Calculated properties

Within DFT (PBEsol), MgHg2ZnSe4 [Fmm2] is found to have a volume of 26.5 Å^3/atom.
Co3Al4 [I4/mmm] was studied in r2SCAN meta-GGA, where its volume equals 12.6 Å^3/atom.
Within PET-OMat-S (machine-learned potential), CeMn3B2 [P6/mmm] is found to have a single-crystal elastic constant C44 of 109.7 GPa, a Poisson's ratio (Hill) of 0.281, an aggregate compressional wave velocity V_P of 5.779 km/s, a S-wave velocity of the polycrystalline material of 3.190 km/s and a θ_D^el of 464.3 K.
Within DFT (PBEsol), Ni2FeTaO6 [R3] is found to have a volume of 10.1 Å^3/atom.
MgZr3O [Cmcm] was studied in r²SCAN+rVV10, where its electronic density of states near the Fermi level (within about 0.2 eV) equals 0.553 states/eV per atom.
Mn13Fe3 [Amm2] ((100) plane strained biaxially by +1.2%) was studied in SevenNet-0 (machine-learned potential), where its volume equals 10.8 Å^3/atom.
In3Sn5 [Pmmm] was studied in MS-PBEl, where its electronic density of states near the Fermi level (within about 0.2 eV) equals 0.469 states/eV per atom.
Within r2SCAN meta-GGA, Co3Al2 [R-3m] is found to have an electronic density of states near the Fermi level (within about 0.2 eV) of 0.571 states/eV per atom, an electron spin polarization in an energy window around E_F of -34.66 % and a highest spin magnetic moment among all atomic sites of 1.261 μ_B.